DFT results

Task: estimate the SCAN+rVV10 result for Nb2Os3Sn2 (No. 160).
Answer: median energy of the optical transitions 2.970 eV

Task: estimate the DFT (r2SCAN) result for HfTiGe2O8 (No. 82).
Answer: median energy of the optical transitions 7.965 eV

Task: estimate the DFT (r2SCAN) result for Rb2SnH5F (No. 107) ([100] axis strained uniaxially by +1.5%).
Answer: median energy of the optical transitions 8.051 eV, energy relative to the unstrained cell 0.169 meV/atom and uniaxial stress, positive in tension 0.311 GPa

Task: estimate the DFT (PBEsol) result for PbGaF5 (No. 15).
Answer: median energy of the optical transitions 8.704 eV

Q: What does DFT (PBEsol) give for Fr2KGaCl6 (Fm-3m)?
A: The median energy of the optical transitions is 9.321 eV, the Poisson's ratio (Hill average) is 0.295, the longitudinal speed of sound in a polycrystal is 2.816 km/s, the transverse speed of sound in a polycrystal is 1.517 km/s and the elastic Debye temperature is 161.5 K.

Task: estimate the DFT (r2SCAN) result for Ba3V2O8 (R-3m) (+1% uniaxial strain along [1-100], other dimensions held).
Answer: median energy of the optical transitions 7.960 eV, energy relative to the unstrained cell 0.427 meV/atom and uniaxial stress, positive in tension 1.099 GPa

Q: What does DFT (PBEsol) give for Pb6S2SeTe3 (No. 12) (+0.75% (001) biaxial strain)?
A: The median energy of the optical transitions is 2.149 eV, the energy relative to the unstrained cell is 0.695 meV/atom and the mean in-plane stress, positive in tension is 0.510 GPa.

Q: What does DFT (PBEsol) give for Ca2SnZnO4 (No. 10) (at p = 16 GPa)?
A: The median energy of the optical transitions is 5.572 eV.